Crystal; Space group; System; Functional; Remark; γ_surf [J m⁻²]
Ba2CuInO3Te; P4/nmm; (1 0 2) face; r²SCAN; -; 0.61
ReCoB; Pnma; (2 1 0) face, without spin polarization; r²SCAN; -; 2.91
Cs7Zn12InSe16; P1; (0 0 1) face; r2SCAN+rVV10; -; 0.37
BiAsO3; Pna21; (011) surface; r²SCAN; may be polar; 0.48
V3Re4N6; P-6m2; (0001) face; r²SCAN; -; 2.13
V3Tc2; I4/mmm; (1 0 3) face; r²SCAN; -; 3.40
B2AsP; P3m1; (10-10) surface; r2SCAN+rVV10; -; 1.56
Zr3Si4SbSe; Amm2; (0 0 1) face; r²SCAN; -; 0.26
ThFe2B2; Fddd; (1 0 1) face, without spin polarization; r²SCAN; -; 2.07
Sc6Ta2C7; C2/m; (11-2) surface; r²SCAN; -; 1.42
Sc2AgGa; Fm-3m; (1 1 1) face; r²SCAN; -; 1.39
Sr3La3Sc3Ge2SiO18; P3; (01-11) face; r²SCAN; -; 1.24
NbAs; P-6m2; (21-30) surface; r²SCAN; -; 2.11
TaIrAs; Pnma; (1 1 2) face; r²SCAN; perhaps lowered by a distortion; 0.76
Ta2V2C3; C2/m; (3 1 -1) face; r²SCAN; -; 2.09
KNa2BiTe3; P213; (1 0 0) face; r²SCAN; -; 0.21
K3Cu3As2S6; R32; (01-12) face; r²SCAN; -; 0.10
Pd5Tl3; C2/c; (4 0 -1) face; r²SCAN; -; 1.02
LuAgS2; R-3m; (0001) face; r²SCAN; may be polar; 1.10
Mg2RuO4; P4122; (1 1 2) face; r²SCAN; -; 1.72
Y5Ge3; P63/mcm; (0001) surface; r²SCAN; -; 1.19
KNi2TiO3(AsO4); R-3; (0001) surface; r2SCAN+U; -; 0.20
NaYSiO4 (sodium yttrium orthosilicate); Pnma; (0 1 0) face; r²SCAN; may be polar; 1.38
Ti3P-type Nb3Si; P42/n; (130) surface; r²SCAN; -; 2.45
Re3CoSi4; R3; (01-12) face, without spin polarization; r²SCAN; -; 2.42
CaFe4Pt2; P42/mnm; (210) surface; r²SCAN; -; 1.60
TiTa6MoP8; Cmm2; (0 0 1) face; GGA-PBEsol; -; 2.33
LaNiIn; P-62m; (11-21) surface, no spin; r²SCAN; -; 0.97
ScPtAs; F-43m; (1 1 0) face; r²SCAN; -; 1.43
MgCoGa4; Pmma; (1 0 1) face, without spin polarization; r2SCAN+rVV10; -; 1.29
InSe (indium monoselenide); Pnnm; (0 3 1) face; r2SCAN+rVV10; -; 0.58
Al2SiTe; I-42d; (1 0 1) face; r2SCAN+rVV10; may be polar; 0.94